- ammoniated mercury [#51]: r2SCAN+rVV10 root-mean-square displacement of Hg along one axis at 0 K 0.042 Å, root-mean-square displacement of N along one axis at 0 K 0.064 Å, root-mean-square displacement of H along one axis at 0 K 0.135 Å, root-mean-square displacement of Cl along one axis at 0 K 0.067 Å
- MnFe₄SiB₂ [#140]: r2SCAN meta-GGA root-mean-square displacement of Mn along one axis at 0 K 0.036 Å, root-mean-square displacement of Fe along one axis at 0 K 0.038 Å, root-mean-square displacement of Si along one axis at 0 K 0.043 Å, root-mean-square displacement of B along one axis at 0 K 0.057 Å